Simulation summary

Within HSE, fluorine incorporated in place of oxygen in an amorphous oxide of In, Ga and Zn in the atomic ratio 2:1:1 (in place of an O atom that was bonded to Ga at 1.83 and 1.84 Å and Zn at 2.03 Å, Fermi level at the bottom of the conduction band, with 1/2 F2 and 1/2 O2 as references) (remark: a learned potential made the glass; not checked against measurements; one site in one model) is found to have a formation energy at charge +1 of -0.98 eV.
Within B3LYP-D4/C-PCM, the third transition state in the aqueous cleavage of the B-N bond of B(OH)2-NHB(NH2)2 (a cluster model of boron nitride) by water (helped by H3PO4) (3 further explicit waters, etchant at 1 mol/L, associative path; at this point: B-N breaks) is found to have a length of the B–N bond to the leaving group of 1.954 angstrom and an absolute value of the imaginary frequency of 229 1/cm.
polar orthorhombic (Pca21) Hf0.5Zr0.5O2 with Se on 3.12% of the anion sites (stress-free, one Hf16Zr16O62Se2 SQS, monodomain, 1 = long axis, 3 = polarization direction with fluorite as the nonpolar reference) was studied in r2SCAN+rVV10, where its e33^clamped-ion equals 0.55 C m⁻², its e33^int equals -2.22 C m⁻² and its clamped-ion C33 equals 403 GPa.
Within transition-state theory on optB88-vdW//r2SCAN+rVV10, the reaction O-H* + Zr(NMe2)4 → O-Zr(NMe2)3* + HNMe2 (Zr(NMe2)4 = tetrakis(dimethylamido)zirconium) on Cu2O(100) surface bearing 5.6 bridging OH groups per nm², representing the native oxide of copper (at a gas pressure of 10 Pa, in a 1.43 nm² simulation cell) (remark: r2SCAN+rVV10 missed its lab check on sticking probabilities; a higher saddle may lie on the way; an upper limit; includes a rearrangement of the surface; no saddle was found) is found to have a lg(r_net / s⁻¹) per site, competing pathways excluded, T = 150 °C of 4.2, a lg(r_net / s⁻¹) per site, competing pathways excluded, T = 250 °C of 4.1, a lg(r_net / s⁻¹) per site, competing pathways excluded, T = 350 °C of 4.1 and a lg(r_net / s⁻¹) per site, competing pathways excluded, T = 450 °C of 4.1.
Within r2SCAN + spin-orbit coupling + Boltzmann transport with a constant mean free path, Ni7Y3B2 (P6_3/mmc) (r2SCAN-relaxed structure) (remark: the same calculation in r2SCAN missed its lab check) is found to have an ordinary low-field Hall coefficient RH for B ∥ a at 295 K (negative for electrons) of -5.45 ×10⁻¹⁰ m³/C, a weak-field ordinary Hall constant at 295 K for a c-axis field (positive if hole-like) of -4.63 ×10⁻¹⁰ m³/C and a direction-averaged ordinary low-field Hall coefficient RH at 295 K (negative for electrons) of -5.18 ×10⁻¹⁰ m³/C.
the gas-phase DI channel e⁻ + GaCl3(AsH3) → 2e⁻ + GaCl2(AsH3)⁺ + Cl was studied in B2GP-PLYP-D3(BJ)//ωB97X-D3(BJ) (remark: not checked against measurements), where its thermochemical threshold at 0 K equals 11.02 eV.
Within ωB97M-V/SMD//B3LYP-D4, the first intermediate in the aqueous cleavage of the Si-Si bond of Si(SiH3)(OH)2-SiH3 (a cluster model of silicon) by F⁻ (3 further explicit waters, etchant at 1 mol/L, associative path; at this point: adduct) is found to have a WBI of the Si–Si bond to the leaving group of 0.90, an IAO atomic charge at the Si centre of 1.15 e, a charge of the departing Si atom in the intrinsic atomic orbital basis of 0.29 e and a Wiberg bond order of the new Si–F bond of 0.40.
An O atom (bonded to 1 In, 1 Ga and 1 Zn; to 2 In, 1 Ga and 1 Zn without the defect; 2.59 Å from the defect) at an O vacancy holding one H (charge +1; as H on metal; the missing O was bonded to 2 Ga and 1 Zn; nearest metals Ga at 1.7 Å, Zn at 1.8 Å, Ga at 2.8 Å, Zn at 3.4 Å and Ga at 3.7 Å) in low-density a-InGaZnO4 model with ρ = 5.24 g·cm⁻³ was studied in HSE06 on r2SCAN geometries (remark: such values missed their lab check; a learned potential made the glass; the structure isn't a minimum in HSE06; includes a lasting rearrangement of the glass), where its ¹⁷O quadrupolar coupling constant C_Q equals 5.40 MHz.
Within DD-r2SCAN, a nitrogen-for-oxygen substitution (N_O) in monoclinic hafnium(IV) oxide (O site, CN = 3 (Hf), d_avg = 2.08 Å, M = 1 μB (q = +6), 0 μB (q = +5), metastable at q = +5) (remark: it has rearranged away from the named sites; an unsure charge correction; such values missed their lab check) is found to have a relaxation energy in charge state +6, from the equilibrium geometry of charge state +5 of 1.71 eV, a SHR in charge state +6, from the geometry of charge state +5 of 53, an effective vibrational energy ħΩ of the charge +6 state along the +6/+5 configuration coordinate of 29 meV, a relaxation energy in charge state +5, from the equilibrium geometry of charge state +6 of 1.97 eV, a SHR in charge state +5, from the geometry of charge state +6 of 51 and an effective vibrational energy ħΩ of the charge +5 state along the +6/+5 configuration coordinate of 36 meV.
Within r2SCAN + spin-orbit coupling, Heusler AlNbRu2 (remark: not checked against measurements; it has a gap in HSE06, so may be no metal) is found to have a SF, summed over both spins of 1.37 Å⁻², an average carrier speed at the Fermi level of 3.60 ×10⁵ m/s and an electronic density of states at the Fermi energy, N(EF) of 0.0353 states/(eV atom).
The reaction Si3H8(g) → SiH(SiH3)2* + H* (dissociative adsorption) at the two atoms of one dimer (bare Si and bare Si) on Si(001)-(2×1):H surface, apart from the reacting sites (lateral cell area of 2.36 nm²) was studied in transition-state theory on rev-vdW-DF2//r2SCAN+rVV10 (remark: r2SCAN+rVV10 missed its lab check on barriers), where its log10 of the surface reaction rate constant in s⁻¹, starting from the adsorbed state, at 800 °C equals 11.9 and its log10 of the surface reaction rate constant in s⁻¹, starting from the adsorbed state, at 1000 °C equals 12.1.
Within r²SCAN, an H atom (neighbours Ga at 1.55 Å (which has 3 O); nearest O at 2.65 and 2.82 Å) at an O vacancy holding one H (charge 0; as H on metal; the missing O was bonded to 3 Ga; nearest metals Ga at 1.7 Å, Ga at 1.9 Å, Ga at 2.1 Å, Zn at 2.6 Å and Zn at 3.4 Å) in a-GaZnO (Ga:Zn = 1:2) (remark: a learned potential made the glass; it may ionize in a larger cell; this form is never the stable one in HSE06) is found to have a local s spin magnetization inside the PAW sphere of 0.014 electrons.
a two-atom system of uncharged Zr and Os in free space (lowest electronic state obtained, classical binary collision, repulsive part of the potential only, osmium on zirconium at rest, incident energy in the lab frame) was studied in scalar-relativistic r2SCAN (remark: not checked against measurements), where its stopping cross section due to elastic nuclear collisions at 309 eV equals 636 eV Å², its stopping cross section due to elastic nuclear collisions at 926 eV equals 1310 eV Å², its stopping cross section due to elastic nuclear collisions at 3085 eV equals 2590 eV Å² and its stopping cross section due to elastic nuclear collisions at 9256 eV equals 4330 eV Å².
Within harmonic transition-state theory on r2SCAN+rVV10//rev-vdW-DF2, the reaction Ru(Me-amd)(CO)2* → Ru(Me-amd)(CO)* + CO* on Ru(0001) (Me-amd: N,N'-dimethylacetamidinate) (remark: the same calculation in rev-vdW-DF2 missed its lab check on barriers) is found to have a 200 °C forward rate constant, log10(k/s⁻¹) of 8.0, a 300 °C forward rate constant, log10(k/s⁻¹) of 9.0, a 400 °C forward rate constant, log10(k/s⁻¹) of 9.6 and a log10 of the reverse rate constant in s⁻¹ at 300 °C, per site at unit coverages of 7.0.
ordered PtCd0.5Zn0.5 (P4/mmm) (monocrystalline, zero surface specularity, mean over crystallographic orientations) was studied in PBEsol + a Boltzmann size-effect model (remark: not checked against measurements; its bulk resistivity comes from a calculation that missed its lab check), where its resistivity of a 5 nm wide square wire at 295 K equals 25.3 micro-ohm cm, its resistivity of a 10 nm wide square wire at 295 K equals 14.5 micro-ohm cm, its resistivity of a 20 nm wide square wire at 295 K equals 8.91 micro-ohm cm and its resistivity of a 50 nm wide square wire at 295 K equals 5.48 micro-ohm cm.
Within r2SCAN+rVV10, the reaction N-H* + HfI4 → N-HfI3* + HI on AlN(0001) with every outermost Al atom capped, 75% by NH2 and 25% by NH3 (slab cell with a surface area of 1.00 nm²) (remark: this method missed its lab check on barriers; the polar slab has an unscreened field) is found to have a reaction barrier from the adsorbed state of 0.50 eV and a saddle-point energy relative to the isolated reactants of -1.19 eV.
Within r2SCAN+rVV10 on rescaled rev-vdW-DF2 geometries, B/NiAl(110) (Al–Ni-terminated surface) (most favorable site, 1.4 B atoms nm⁻²) (remark: the same calculation in rev-vdW-DF2 missed its lab check on pure metals) is found to have an energy of adsorption per boron atom from BH3 gas with 3/2 H2 gas given off (negative for an exothermic process) of -0.31 eV.
The reaction Mo(MeCp)(CO)2(NO) → C8H6MoNO3* + H* (by C-H scission; Mo(MeCp)(CO)2(NO) = dicarbonyl(methylcyclopentadienyl)(nitrosyl)molybdenum) on bare Co(0001) (0.84 nm² cell) was studied in RPBE//r2SCAN+rVV10 (remark: not checked against measurements; other bonds change too), where its reaction energy from the separated reactants to the adsorbed products equals 0.96 eV.
a Si₂O≡Si• centre near the interface of SiO2 on Si0.75Ge0.25(001) pseudomorphically strained to Si (0.7 Å into the Si0.75Ge0.25 from interface 2, total charge +1, reaction: Si-H + H in a bond of the channel → bare Si + H2) was studied in r2SCAN + transition-state theory with a kT/h prefactor (remark: one path at one site in one model; the H2 is bound to the site; the same calculation in HSE06 missed its lab check), where its log10 of the ZPE-corrected forward rate constant in s⁻¹ at 125 °C equals 2.1, its log10 of the ZPE-corrected forward rate constant in s⁻¹ at 400 °C equals 6.8, its zero-point-corrected log10 of the reverse reaction rate in s⁻¹ at 125 °C equals 7.4 and its zero-point-corrected log10 of the reverse reaction rate in s⁻¹ at 400 °C equals 9.9.
aqueous [Ga(C4H5NO2)(OH)(H2O)4]²⁺ (octahedral, singlet, ligand bound by 1 carbonyl O, protonated at amide N; ligand, in any protonation state: succinimidate) was studied in B3LYP-D4/C-PCM with no outer waters, where its bond length from Ga to the ligand's carbonyl O equals 2.023 Å, its Ga–O(hydroxide) bond distance equals 1.862 angstrom, its shortest Ga–Ow bond distance equals 2.031 angstrom and its longest Ga–water bond distance equals 2.052 angstrom.
Within one-shot HSE06 on r2SCAN+rVV10 orbitals and geometries, a free-standing ZrO2 slab (parent phase: monoclinic P21/c, orientation: (111), cation layers: 5) (each face with 4 extra O in peroxide form per 49 Å² surface cell) (remark: this method missed its lab check; the k-mesh can miss a band edge) is found to have an ionisation potential from the bulk valence band maximum averaged over the two faces of 9.13 eV.
the aqueous reaction H2O + SiH3(GeH3) → GeH3(OH) + SiH4 (undissociated molecules at 1 mol/L in pure water, no explicit solvent) was studied in ωB97M-V/SMD//B3LYP-D4 (remark: checked against only a few measurements), where its Gibbs free energy of reaction at 25 °C equals -11.3 kJ mol⁻¹ and its reaction electronic energy equals 4.8 kJ mol⁻¹.
tetragonal (P42/nmc) HfO2 with Y on 12.5% of the cation sites and compensating vacancies on 3.12% of the O sites (clamped to the polar phase's (111) plane at 0% biaxial strain, in its own lowest orientation, one quasi-random Hf28Y4O62 cell) was studied in r2SCAN+rVV10 (remark: the tetragonal cell is distorted, and is tetragonal only on average), where its effective coordination number of Y equals 7.6, its mean Y bond length equals 2.330 angstrom, its effective coordination number of Hf equals 6.7, its mean Hf bond length equals 2.139 angstrom, its effective coordination number of O equals 3.5 and its mean O bond length equals 2.157 angstrom.
Within CCSD(T)//ωB97X-D3(BJ), the gas-phase EI fragmentation pathway SiH(NH2)3 + e⁻ → [SiH(NH2)2]⁺ + NH2 + 2e⁻ (remark: not checked against measurements) is found to have a thermochemical threshold at 0 K of 10.59 eV.
Within r2SCAN on r2SCAN+rVV10 geometries, an F atom (bonded to Si of the surface) of reacted XeF2 (split into Xe (with no bond to the surface), F (on Si) and CH3F (with CH3 from the slab, with no bond to the surface)) on α-cristobalite SiO2(101) with OSiMe3 and OH coverages of 2.4 and 2.4 nm⁻² (0.61 nm⁻² coverage) (remark: one of several forms of this termination; other products may be lower) is found to have a ground-state partial charge on F from Bader analysis of -0.86 e, a Bader charge on F in the core-hole state, including the charge of the hole of -0.03 e and an extra electrons in the adsorbate's Bader volumes with the core hole relative to the ground state (overestimate of charge transfer) of 0.15.
A native oxygen interstitial (O_i) in bixbyite diindium trioxide (Ia-3) (total spin moment of 0 μB in the +2 charge state and 1 μB in the +1 charge state, with a metastable structure in the +2 charge state) was studied in HISS, where its mass-weighted displacement ΔQ between charge states +2 and +1 equals 6.53 amu^½ Å and its max. atomic displacement, +2/+1 equals 0.95 angstrom.
Within HSE, P21/c-phase ZrO2 with an uncompensated oxygen-vacancy concentration of 6.25% of oxygen sites (Zr32O60 supercell, zero stress) (remark: not checked against measurements) is found to have a short lattice constant of the pseudocubic cell of 5.143 angstrom, a length of the middle pseudocubic axis of 5.192 angstrom and a longest pseudocubic axis of 5.306 angstrom.
Within ωB97M-V/C-PCM//B3LYP-D4, the aqueous oxidation of the Si-Si bond of Si(OSiH3)(SiH3)2-SiH3 (a cluster model of silicon under its native oxide) by H2O2 (3 further explicit waters, etchant at 1 mol/L, multistep oxidation) (remark: this method missed its lab check) is found to have a Δ‡G at 25 °C (greatest increase from the reactants or any preceding local minimum) of 120.8 kJ mol⁻¹ and a log₁₀(k_TST/s⁻¹) per bond (25 °C, [etchant] = 1 M) of -8.4.
Within ωB97X-D3(BJ), gaseous BF2Br⁺ (doublet, cation of: bromodifluoroborane) is found to have a center–ligand internuclear distance R(B–F) of 1.278 angstrom, a B–Br separation of 2.061 angstrom, a Br-B-F bond angle of 113 degrees and an angle subtended at B by two F atoms of 134 degrees.
An iridium-for-aluminum substitution (Ir_Al) in θ-copper dialuminide (I4/mcm) was studied in RPBE (remark: not checked against measurements), where its Ω_rel equals -5.6 Å3, its slope of the defect formation energy versus biaxial strain in the (001) plane (tensile positive) equals -30 meV/% and its strain derivative of the defect formation energy under uniaxial tension along [100] equals -10 meV/%.
Within LAK on r2SCAN geometries, an O atom (bonded to 2 In and 1 Ga; 3.11 Å from the defect) at an O vacancy holding one H (charge +1; as H on metal; the missing O was bonded to 1 In, 1 Ga and 1 Zn; nearest metals Ga at 1.9 Å, Zn at 2.3 Å, In at 2.6 Å, Zn at 3.0 Å and In at 3.5 Å) in amorphous mixed oxide of indium, gallium and zinc in the atomic proportions 4:2:3 (remark: such values missed their lab check; a learned potential made the glass) is found to have a ¹⁷O quadrupolar coupling constant C_Q of 4.00 MHz.
Within ωB97M-V/SMD//B3LYP-D4, Si–N bond cleavage in the silicon oxynitride cluster model Si(OSiH3)2(OH)-NHSiH3 by HF together with H3O⁺ in aqueous solution (1 M pre-complexed etchant, +3 explicit H2O, associative route) (remark: this method missed its lab check) is found to have a reactant complex (RC) electronic energy relative to infinitely separated reactants of -52.9 kJ mol⁻¹, an Eel(TS1) − Eel(separated reactants) for Si–F bond formation with H transfer of -47.0 kJ mol⁻¹, an adduct-intermediate electronic energy measured from the reactants at infinite separation of -99.4 kJ mol⁻¹, an electronic energy of the second transition state (Si–N bond breaking) with respect to the isolated reactants of -77.7 kJ mol⁻¹ and a product complex (PC) electronic energy relative to infinitely separated reactants of -127.7 kJ mol⁻¹.